## bare Cu₂O(111) surface, surface Cu atom (bonded to 2 H and O, and to Si of the adsorbate; 0.3 Å below the adsorbate-free surface's top heavy atom) beside reacted SiH3(NiPr2) (split into C6H16NSi (on Cu and O) and H (on Cu)), 0.81 nm⁻² coverage
PBEsol ΔSCF on r2SCAN+rVV10 geometries results
remark: its lab check passed, but had no case like this; another termination may be more stable; the surface is metastable, as it has a lower form; includes a rearrangement of the slab; other products may be lower; less sure for a transition metal in a compound
XPS chemical shift of Cu 2p3/2 from the substrate component: 0.70 eV